crystal; space group; theory; remark; energy of mixing from BaLa2HfO6 and BaSc2HfO6 in the R3 structure [meV/atom]
BaHfLaO₆Sc; R3; r²SCAN; doubtful: the cell and its end members may not have kept one structure; -12.90